First-principles data

Compound, Space group, System, Functional, Remark, Result
orthorhombic Y4AlSe2, #63, "(110)-oriented surface, 7.6 Å slab", hybrid DFT (HSE06), -, electronic density of states near the Fermi level (within about 0.2 eV) 0.503 states/eV per atom
W3Al8, -, "(100) film, about 13 Å thick ({320} on the underlying tetragonal axes), with Ti for the outermost Al", DFT (r2SCAN), -, electronic density of states near the Fermi level (within about 0.2 eV) 0.332 states/eV per atom
hexagonal Mg2PdAl, #194, "(0001)-oriented surface, 12.9 Å slab", rev-vdW-DF2, doubtful, electronic density of states near the Fermi level (within about 0.2 eV) 0.345 states/eV per atom
rhombohedral BaNiSn2, #166, "(11-20)-oriented surface, 8.7 Å slab", r2SCAN+rVV10, doubtful, electronic density of states near the Fermi level (within about 0.2 eV) 0.609 states/eV per atom
ScHfAg, -, "slab cut parallel to the (001) plane, ~12 Å slab cut parallel to {001} of the tetragonal parent structure, with Y occupying the outermost Sc sites", DFT (r2SCAN), -, electronic density of states near the Fermi level (within about 0.2 eV) 1.311 states/eV per atom
monoclinic Rh4NiZn, #12, "(010)-oriented surface, 11.8 Å slab", hybrid DFT (HSE06), -, electronic density of states near the Fermi level (within about 0.2 eV) 0.829 states/eV per atom
monoclinic BaCaFeN2, #12, -, DFT (PBEsol), not the ground state, electronic density of states near the Fermi level (within about 0.2 eV) 0.359 states/eV per atom; spin polarization ratio near the Fermi energy 27.80 %; modulus of rigidity (Hill average) 25.12 GPa; VRH Young's modulus 65.93 GPa; largest local spin magnetic moment μ_spin 1.310 μB; Voigt-Reuss-Hill Poisson ratio ν_VRH 0.312
rhombohedral YTi6Sn4, #166, "(10-11)-oriented surface, 4.8 Å slab", DFT (PBEsol), -, electronic density of states near the Fermi level (within about 0.2 eV) 0.989 states/eV per atom